Computed values

single Cu adatom at an A-type step on Cu(111) with 50% Ge in the edge row, at every other site by RPBE (remark: the same calculation in r2SCAN+rVV10 missed its lab check on metal adatoms; the added element's arrangement is assumed) => adsorption energy at the step's foot, from the free atom (negative if bound) -2.775 eV
a single Ir adatom at an A step (with a square microfacet) of Rh(111) by RPBE (remark: the same calculation in r2SCAN+rVV10 missed its lab check on metal adatoms; the adatom is metastable, as it's lower once it enters or rearranges the surface) => adsorption energy at the step's foot, from the free atom (negative if bound) -5.732 eV
single Ir adatom at an A-type step on Ir(111) with 50% Ta in the edge row, at every other site by DFT-PBEsol (remark: the same calculation in r2SCAN+rVV10 missed its lab check on metal adatoms; the added element's arrangement is assumed) => adsorption energy at the step's foot, from the free atom (negative if bound) -8.145 eV
Mo/Mo(110), single adatom at a close-packed step by r2SCAN+rVV10 (remark: this method missed its lab check on metal adatoms; the slab's magnetism may be an artefact) => adsorption energy at the step's foot, from the free atom (negative if bound) -5.396 eV